Simulation summary

## monoclinic Y2ScInN4 (space group Cm)
DFT (PBE) results
shortest distance from Sc to its first shell of neighbours: 2.247 Å
longest distance from Sc to its first shell of neighbours: 2.372 Å

## tetragonal lanthanum aluminium oxide (space group I4/mcm), [001] axis strained uniaxially by +3%
DFT (PBE) results
calculated band gap: 3.18 eV
experiment: unstrained LaAlO3 (amorphous): band gap = 5.6 eV